Zr4BN3 (R-3m), (01-18) surface
functional: r2SCAN+rVV10
work function Φ: 3.0 eV

Pd4GaSi (Pnma), (001) surface
functional: r²SCAN
surface energy: 1.5 J m⁻²

(NH4)2NaGaF6 (Fm-3m)
functional: r2SCAN+rVV10
ΔE_f: -1.7 eV per atom

Zr2TaTe6 (C2/m)
functional: r²SCAN
density ρ: 6.71 g/cm³
ΔE vs. competing phases: 29 meV atom⁻¹
atomization energy per atom: 4.48 eV per atom
total density of states (TDOS) at E_F: 0.40 per eV per atom